First-principles data

Task: estimate the r2SCAN meta-GGA result for Sc2Pd3Au4 intermetallic [C2/m].
Answer: permittivity at 633 nm (ε1) 4.0 and permittivity at 633 nm (ε2) 18

Q: What does r2SCAN meta-GGA give for Zr4CN [I4_1md]?
A: The permittivity at 633 nm (ε1) is 2.6 and the permittivity at 633 nm (ε2) is 14.